Simulation summary

| Formula | Space group | Method | avg. distance from Rh to its 10 NNs [Å] | avg. distance from Ir to its 10 NNs [Å] |
|---|---|---|---|---|
| monoclinic intermetallic Ca4Ir3RhAg2 | Cm, no. 8 | r2SCAN meta-GGA | 2.925 | 2.920 |